According to r2SCAN meta-GGA, Mg4MnSe5 (space group C2/m) has an electron effective mass along the b axis of 0.30 m_e, an electron effective mass me* at 7° from a of 0.33 m_e and an electron effective mass me* at 7° from the (001) normal of 0.36 m_e. At the r2SCAN meta-GGA level, H6Li2NaRh (space group P-3m1) shows a mn* parallel to the (001) plane of 0.51 m_e and an electron effective mass me* along the c direction of 0.70 m_e. At the r2SCAN meta-GGA level, N3NbSr2 (space group C2/c) shows an effective mass of electrons at an angle of 4° to the normal of the (100) plane of 1.1 m_e, an electron effective mass along the b axis of 4.0 m_e and a me* (4° from [001]) of 4.2 m_e. At the r2SCAN+rVV10 level, C28H34N4O2 (space group P-1) shows a conduction-band effective mass along a of 2.4 m_e. According to r2SCAN meta-GGA, TlH2PO3 (space group Pna21) has an electron effective mass me* along the c direction of 0.39 m_e, a conduction-band effective mass along a of 1.0 m_e and an electron effective mass along the b axis of 1.6 m_e. At the r2SCAN+rVV10 level, Na2Cu(C5O5)2·6H2O (space group P-1) shows an electron effective mass at 5° from the b axis of 6.5 m_e. According to r2SCAN meta-GGA, MgCr2SnSe6 (space group R3) has a mn* parallel to the (001) plane of 0.69 m_e and an electron effective mass me* along the c direction of 0.79 m_e. At the r2SCAN meta-GGA level, Ge4MnSe5 (space group I4) shows a mn* parallel to the (001) plane of 0.34 m_e and an electron effective mass me* along the c direction of 0.28 m_e. At the r2SCAN+U+rVV10 level, CrI6KRb2 (space group R-3) shows a mn* parallel to the (001) plane of 2.0 m_e and an electron effective mass me* along the c direction of 1.4 m_e. At the r2SCAN+rVV10 level, KC2O4N5·2H2O (space group P1) shows an electron effective mass at 3° from the b axis of 2.2 m_e, an electron effective mass at 31° from [10−1] of 29 m_e and an electron effective mass at 13° from [101] of 30 m_e. At the r2SCAN meta-GGA level, NaY2AgS4 (space group Imma) shows an electron effective mass along the b axis of 0.61 m_e, a conduction-band effective mass along a of 0.64 m_e and an electron effective mass me* along the c direction of 0.75 m_e. At the r2SCAN meta-GGA level, HgO8ThV2 (space group I-4m2) shows a mn* parallel to the (001) plane of 2.1 m_e and an electron effective mass me* along the c direction of 0.99 m_e.